| crystal | system | method | remark | ionisation energy [eV] |
|---|---|---|---|---|
| phosphorus | 2D slab, both in-plane lattice constants changed by +0.8% | revPBE | - | 5.05 |
| As2Se3 | sheet | PBEsol | - | 5.30 |
| ordered Hf0.5Zr0.5SnS4 | 2D slab | PBEsol | - | 6.50 |
| Mo1 S1 Te1 | 2D slab | vdW-DF-cx | doubtful | 4.41 |
| Ge1 Sb2 Se4 | 2D slab | LDA | doubtful | 5.11 |
| gallium selenide | 2D slab | rSCAN | - | 6.08 |
| ordered BiInSe1.5Te0.5S | 2D slab | HSE06@PBE | doubtful | 6.44 |
| Ba1 Bi2 Te4 | 2D slab | PBEsol | - | 5.71 |
| aluminum nitride | 2D slab | PBE0@PBE | - | 6.61 |
| boron nitride | 2D slab | HSE06@PBE | - | 6.63 |
| MoWS4 | sheet | PBEsol | - | 5.85 |
| aluminium oxychloride | 2D slab | PBEsol | - | 7.84 |
| molybdenum trisulfide | 2D slab | LAK | - | 6.89 |
| germanium monosulfide | 2D slab, +1.5% uniaxial strain along the shortest lattice vector, other dimensions fixed | PBE | - | 5.14 |
| GeSb2SeTe3 | sheet, +1% uniaxial strain along a shortest lattice vector | PBEsol | doubtful | 5.82 |
| ordered Sn0.5Ge0.5Sb2Te4 | 2D slab, both in-plane lattice constants changed by +2% | SCAN | - | 4.86 |